crystal, space group, system, functional, remark, result
La2Pd4Ga3Al3, P6/mmm, -1% biaxial strain in the (10-10) plane, DFT (PBE), -, volume 18.7 Å³/atom
Cu3TaSe2S2, Cmm2, +2% biaxial strain in the (001) plane, PBE0, -, computed smallest direct gap 3.845 eV
trigonal ZnMgO2, P3m1, "P3m1 ordered phase, 17% dissimilar pairs", DFT-LDA, doubtful: it includes the strain energy of another functional's geometry, energy relative to the P3m1 order with 33% unlike pairs 2.242 meV/atom
cubic SnPtCuAg, F-43m, -, DFT (PBE), -, density of states within about 0.2 eV of the Fermi level 0.352 states/eV per atom; mean Fermi velocity 9.440 10⁵ m/s